Computed values

HSE06 predicts that Y$_{2}$Zr$_{2}$O$_{7}$ (Ama2) has a static dielectric constant of 24.

r²SCAN+rVV10 predicts that Zn$_{2}$SbN$_{3}$ (Imm2) has a magnetic moment per atom of 0.0 μB/atom.